elementary step CH3CNC* + O* → CH2CNC* + OH* on Ru(10-15)
functional: harmonic transition-state theory on optB88-vdW//rev-vdW-DF2
remark: the same calculation in rev-vdW-DF2 missed its lab check on barriers
lg(k_f/s⁻¹) at 200 °C, site-normalised, unit coverages: -3.6
lg(k_f/s⁻¹) at 300 °C, site-normalised, unit coverages: -0.8
lg(k_f/s⁻¹) at 400 °C, site-normalised, unit coverages: 1.3
log10 k_b (s⁻¹ per site, unit coverages) at 300 °C: 2.6

the reaction MoCl4* → MoCl3* + Cl* on Mo(110) precovered with 3.6 C2H5 per nm², 1.12 nm² cell
functional: harmonic transition-state theory on rev-vdW-DF2
remark: this method missed its lab check on clean surfaces' barriers; it may split as it lands; may be too fast, as any rise to the separated fragments isn't counted; further bonds break past the saddle
lg(k_fwd/s⁻¹) at 200 °C: 10.7
lg(k_fwd/s⁻¹) at 300 °C: 11.0
lg(k_fwd/s⁻¹) at 400 °C: 11.2